cubic H<sub>8</sub>N<sub>2</sub>ClF (F-43m), at 7.5 GPa; DD-PBE0; calculated energy gap 9.88 eV
triclinic AgC<sub>2</sub>Se<sub>2</sub>O<sub>6</sub>F<sub>6</sub> (P-1), on the lattice of AgC2S2O6F6; r2SCAN+D3(BJ); average distance from each atom to its closest neighbor 1.522 Å; average distance from the Se site to its 3 nearest neighbors 1.640 Å
Ruddlesden-Popper SnBa<sub>2</sub>O<sub>4</sub> (I4/mmm), at 3 GPa; TASK; absorption edge at α = 10 μm⁻¹ 5.738 eV; reflectivity R(λ = 589 nm) 9.364 %; RI at 589 nm 1.882; imaginary refractive index (589 nm) 0.000; RI at 193 nm 2.258; imaginary refractive index (193 nm) 0.303
tetragonal CoLaSb (I4<sub>1</sub>md); GGA-PBEsol; calculated energy gap 0.00 eV
cubic AsTe (Fm-3m), +0.5% uniaxial strain along [001]; r2SCAN+D3(BJ); average volume per atom 25.3 Å³ per atom
monoclinic W<sub>2</sub>NbTe<sub>6</sub> (Cm); HSE (remark: doubtful: it includes the strain energy of another functional's geometry); formation energy per atom -0.25 eV per atom
tetragonal AgRhFe (P4/nmm); DFT-LDA (remark: not the ground state; doubtful: it includes the strain energy of another functional's geometry); formation energy per atom 0.18 eV per atom
rhombohedral SnAuCu (R-3m), on the lattice of CuInSn; GGA-PBEsol; electronic density of states near the Fermi level (within about 0.2 eV) 0.390 states/eV per atom
monoclinic CuYTe<sub>2</sub> (C2/m); SCAN; hole eff. mass (directional harmonic avg.) 0.318 m_0
tetragonal Ga<sub>3</sub>BP<sub>4</sub> (I-42m); GFN1-xTB (tight binding); average volume per atom 19.6 Å³ per atom
dry ice (CO<sub>2</sub>), at 0.5 GPa; MS2 (remark: doubtful); hole eff. mass (directional harmonic avg.) 4.866 m_0
monoclinic Al<sub>5</sub>Ga<sub>3</sub>N<sub>8</sub> (Pm), Pm order with 58% unlike pairs; DFT-LDA (remark: doubtful: it includes the strain energy of another functional's geometry); E<sub>rel</sub> (reference: Pm ordering, 50% unlike pairs) -3.204 meV per atom